Compound; System; Theory; Remark; Work function after adsorption [eV]
Ru(0001), with a quarter layer of O in hcp hollows (2×2); reacted GeH4 (split into GeH3 (on Ru) and H (on Ru)), coverage 0.99 per nm²; r2SCAN on r2SCAN+rVV10 geometries; other products may be lower; 5.02
bare NiAl(110); reacted GaCl3 (split into Cl2Ga (on Al and Ni) and Cl (on Al and Ni)), coverage 1.08 per nm²; r2SCAN on r2SCAN+rVV10 geometries; other products may be lower; 5.26
bare Ir(111); reacted BCl3 (split into BCl2 (on Ir) and Cl (on Ir)), coverage 0.98 per nm²; r2SCAN on r2SCAN+rVV10 geometries; other products may be lower; 5.30
clean (110) surface of RuAl; intact adsorbed AlMeCl2, adsorbed at an areal density of 1.00/nm²; r2SCAN on r2SCAN+rVV10 geometries; at best metastable, as a reacted form is lower; 4.91